## the reaction CH3OH* → CH3O* + H* on Ru(0001) precovered with 2.9 CH2CHCH2 per nm², 1.02 nm² cell
r2SCAN+rVV10//rev-vdW-DF2 results
remark: the same calculation in rev-vdW-DF2 missed its lab check on clean surfaces' barriers; any barrier to entering the layer is left out
energy of the transition state relative to the gas-phase reactant: -0.14 eV

## the reaction Rh(EtCp)(cod)* → Rh(cyclo[C(CHCH3)CHCHCHCH])(cod)* + H* on Rh(211) precovered with 11.2 H per nm², 1.78 nm² cell, cod: 1,5-cyclooctadiene
r2SCAN+rVV10//rev-vdW-DF2 results
remark: the same calculation in rev-vdW-DF2 missed its lab check on clean surfaces' barriers; the slab's lower magnetic state isn't used
energy of the transition state relative to the gas-phase reactant: -2.36 eV
energy of the transition state less that on the clean surface, both relative to the gas: 1.07 eV

## MoOCl₄* dissociation to MoCl₄* + O* on H/Mo(110) with 5.3 H atoms/nm², 1.12 nm² cell
rev-vdW-DF2 results
remark: this method missed its lab check on clean surfaces' barriers; the saddle has no imaginary mode on a rigid slab; any barrier to entering the layer is left out; the top lies below the separated reactants or products
energy of the transition state relative to the gas-phase reactant: -5.85 eV